Calculated properties

AgLuCa$_{2}$Te$_{4}$ [P2/m, no. 10]
functional: r2SCAN
average Lu-site bond length (6 nearest neighbors): 3.052 Å

Bi$_{6}$Y$_{5}$Lu [C2/m, no. 12]
functional: r2SCAN
average Lu-site bond length (6 nearest neighbors): 3.124 Å